- Si vacancy near the interface of nitridated SiO2 with the polar faces of 4H-SiC, 0.6 Å into the 4H-SiC from interface 1, the Si face, (0001), of 4H-SiC against nitrided SiO2, at a site bonded to 3 C + 1 N: DFT-HSE06 (remark: one site in one model; this method missed its lab check) U_eff = E(q+1) + E(q−1) − 2E(q) at q = -3 0.53 eV
- single Ge vacancy in the near-interface region of GeO2 on (001)-oriented Ge, Ge side of interface 1, 7.9 Å in, site bound to 4 Ge: TASK (remark: one site in one model; not converged with the cell's size; the same calculation in HSE06 missed its lab check) U_eff = E(q+1) + E(q−1) − 2E(q) at q = 0 0.41 eV, U_eff = E(q+1) + E(q−1) − 2E(q) at q = -1 0.21 eV, U_eff = E(q+1) + E(q−1) − 2E(q) at q = -2 0.45 eV
- Ga on As's site near the interface of Al2O3 on cation-terminated In0.5Ga0.5As(001), 4.7 Å into the In0.5Ga0.5As from interface 2, the lower cation-terminated (001) face of In0.5Ga0.5As against Al2O3, at a site bonded to 2 Ga + 2 In: TASK (remark: one site in one model; not converged with the cell's size; the same calculation in HSE06 missed its lab check) U_eff = E(q+1) + E(q−1) − 2E(q) at q = +1 0.39 eV, U_eff = E(q+1) + E(q−1) − 2E(q) at q = 0 0.34 eV, U_eff = E(q+1) + E(q−1) − 2E(q) at q = -1 0.44 eV
- Sc on Hf's site near the interface of amorphous HfO2 on amorphous InGaZn4O7, 0.7 Å into the amorphous HfO2 from interface 1, at a site bonded to 5 O: DFT-HSE06 (remark: one site in one model; involves a charge at which the stack's own anions bond to each other; this method missed its lab check) U_eff = E(q+1) + E(q−1) − 2E(q) at q = 0 -0.17 eV
- N on O's site near the interface of amorphous Al2O3 on amorphous InGa3Zn2O8, 5.2 Å into the amorphous Al2O3 from interface 1, at a site bonded to 4 Al: DFT-HSE06 (remark: one site in one model; includes a wider rearrangement of the stack; not converged with the cell's size; this method missed its lab check) U_eff = E(q+1) + E(q−1) − 2E(q) at q = +4 -1.08 eV, U_eff = E(q+1) + E(q−1) − 2E(q) at q = +3 0.82 eV, U_eff = E(q+1) + E(q−1) − 2E(q) at q = +2 -0.21 eV, U_eff = E(q+1) + E(q−1) − 2E(q) at q = +1 0.13 eV
- O interstitial near the amorphous Al2O3/bixbyite In2O3(001) interface, 0.0 Å into the amorphous Al2O3 from interface 2, bonded to 2 Al + 1 O at charge +2, bonded to 4 In at charge -2: DFT-HSE06 (remark: one site in one model; not converged with the cell's size; this method missed its lab check) U_eff = E(q+1) + E(q−1) − 2E(q) at q = +1 -0.56 eV
- Zn substituting for Hf near the a-HfO2/a-InGa3Zn2O8 interface, at a depth of 2.5 Å in amorphous HfO2 from interface 2, 6-fold coordinated by O: HISS (remark: one site in one model; includes a wider rearrangement of the stack; involves a charge at which the stack's own anions bond to each other; not converged with the cell's size; the same calculation in HSE06 missed its lab check) U_eff = E(q+1) + E(q−1) − 2E(q) at q = +1 -0.85 eV, U_eff = E(q+1) + E(q−1) − 2E(q) at q = 0 1.52 eV, U_eff = E(q+1) + E(q−1) − 2E(q) at q = -1 -1.19 eV
- interstitial H near the interface of SiO2 on Si(001) (model 2), 1.1 Å into the Si from interface 1, bonded to 2 Si at charge +1, bonded to 1 Si at charge -1: DFT-r2SCAN (remark: one site in one model; includes a wider rearrangement of the stack; its depth differs with its charge; the same calculation in HSE06 missed its lab check) U_eff = E(q+1) + E(q−1) − 2E(q) at q = 0 -0.03 eV
- Al vacancy close to the Si3N4/Al0.25Ga0.75N interface for the two polar orientations of Al0.25Ga0.75N, 3.2 Å into the Al0.25Ga0.75N from interface 1, the metal face, (0001), of Al0.25Ga0.75N against Si3N4, site bonded to 4 N: TASK (remark: one site in one model; the defect moves or rebonds away from this site; a broken-symmetry spin state; the same calculation in HSE06 missed its lab check) U_eff = E(q+1) + E(q−1) − 2E(q) at q = 0 0.66 eV
- substitutional nitrogen impurity (N_O) in amorphous In-Ga-Zn-O of composition In:Ga:Zn = 1:2:1, O site, d(Ga–O) = 1.82, 1.87 Å and d(In–O) = 2.08 Å in the defect-free cell: DFT-r2SCAN (remark: a learned potential made the glass; not checked against measurements, and a related check on crystals missed; a single hole may be bound too weakly; one site in one model; includes a lasting rearrangement of the glass) U_eff 0.83 eV
- interstitial O near the interface of amorphous HfO2 on amorphous In2O3, 6.8 Å into the amorphous In2O3 from interface 1, bonded to 1 In + 2 O at charge +2, bonded to 4 In at charge -2: TASK (remark: one site in one model; includes a wider rearrangement of the stack; the defect moves or rebonds away from this site; not converged with the cell's size; its depth differs with its charge; the same calculation in HSE06 missed its lab check) U_eff = E(q+1) + E(q−1) − 2E(q) at q = 0 1.39 eV, U_eff = E(q+1) + E(q−1) − 2E(q) at q = -1 -0.98 eV
- interstitial O near the a-Al2O3/a-SiO2 interface, 2.0 Å from interface 1 in a-Al2O3, coordinated by 1 Al and 1 O in the +1 charge state and by 3 Al in the -2 charge state: DFT-HSE06 (remark: one site in one model; includes a wider rearrangement of the stack; not converged with the cell's size; its depth differs with its charge; this method missed its lab check) U_eff = E(q+1) + E(q−1) − 2E(q) at q = 0 0.96 eV, U_eff = E(q+1) + E(q−1) − 2E(q) at q = -1 -0.17 eV
- Ga_As near the HfO2/GaAs(110) interface, distance into GaAs from interface 1 of 1.1 Å, interface 1 being the upper (110) face of GaAs against HfO2, neighbours 3 Ga + 1 Hf: TASK (remark: one site in one model; the same calculation in HSE06 missed its lab check) U_eff = E(q+1) + E(q−1) − 2E(q) at q = +1 0.13 eV
- interstitial O near SiO2-covered polar faces of GaN, 5.1 Å into the GaN from interface 2, the N face, (000-1), of GaN against SiO2, bonded to 4 Ga at charge +2, bonded to 3 Ga at charge -2: HISS (remark: one site in one model; the same calculation in HSE06 missed its lab check) U_eff = E(q+1) + E(q−1) − 2E(q) at q = -1 -1.23 eV
- near-interface H interstitial at Al2SiO5 on GaN(0001), a-Al2SiO5 on Ga-face GaN(0001), interface 1, 5.0 Å into the a-Al2SiO5, 1 O neighbours for q = +1, 1 Si for q = -1: TASK (remark: one site in one model; the H stays a proton, with its electrons on the stack's own atoms; the same calculation in HSE06 missed its lab check) U_eff = E(q+1) + E(q−1) − 2E(q) at q = 0 -4.17 eV
- interstitial O near the a-Al2O3/a-In3GaZn2O8 interface, 1.4 Å into amorphous Al2O3 from interface 2, bonded to 1 Al + 2 O at charge +2 and to 3 Al + 1 In at charge -2: DFT-r2SCAN (remark: one site in one model; the same calculation in HSE06 missed its lab check) U_eff = E(q+1) + E(q−1) − 2E(q) at q = 0 1.32 eV
- Si-site vacancy close to the SiO2/Si0.75Ge0.25(001) interface with relaxed Si0.75Ge0.25, 1.2 Å into the Si0.75Ge0.25 from interface 1, at a site bonded to 1 Ge + 1 O + 2 Si: DFT-HSE06 (remark: one site in one model; includes a wider rearrangement of the stack; the carrier is trapped on other atoms nearby; its rebonding leaves an atom further out short of a bond; this method missed its lab check) U_eff = E(q+1) + E(q−1) − 2E(q) at q = +1 1.35 eV
- Pt on Si's site near the interface of pseudomorphic Si0.75Ge0.25 on Si(001), 2.1 Å deep in Si0.75Ge0.25, measured from interface 1, 4-fold coordinated by Si: HISS (remark: one site in one model) U_eff = E(q+1) + E(q−1) − 2E(q) at q = +1 0.26 eV, U_eff = E(q+1) + E(q−1) − 2E(q) at q = 0 0.72 eV, U_eff = E(q+1) + E(q−1) − 2E(q) at q = -1 0.40 eV
- V_Ga near the interface of pseudomorphic Al0.5Ga0.5N on GaN(0001), interface 2: N-polar GaN(000-1) against Al0.5Ga0.5N, site 4.2 Å into GaN with 4 N neighbours: TASK (remark: one site in one model; the defect moves or rebonds away from this site; the same calculation in HSE06 missed its lab check) U_eff = E(q+1) + E(q−1) − 2E(q) at q = +3 0.86 eV
- V_O near the a-SiO2/1L-MoS2 interface, at a depth of 3.2 Å in amorphous SiO2 from interface 2, 2-fold coordinated by Si: r2SCAN+rVV10 (remark: one site in one model; not converged with the cell's size; the same calculation in HSE06 missed its lab check) U_eff = E(q+1) + E(q−1) − 2E(q) at q = +1 -0.62 eV
- interstitial Si atom in the vicinity of the SiO2/Si3N4 interface, a-Si3N4, 2.3 Å from interface 1, bonding 2 N (charge +2) / 1 N + 3 Si (charge -2): DFT-HSE06 (remark: one site in one model; its rebonding leaves an atom further out short of a bond; not converged with the cell's size; this method missed its lab check) U_eff = E(q+1) + E(q−1) − 2E(q) at q = +1 1.67 eV
- Ga on Si's site near the interface of SiO2 on the polar faces of Al0.25Ga0.75N, 1.2 Å into the amorphous SiO2 from interface 2, the N face, (000-1), of Al0.25Ga0.75N against SiO2, at a site bonded to 1 N + 3 O: DFT-HSE06 (remark: one site in one model; includes a wider rearrangement of the stack; involves a charge at which the stack's own anions bond to each other; this method missed its lab check) U_eff = E(q+1) + E(q−1) − 2E(q) at q = 0 -1.51 eV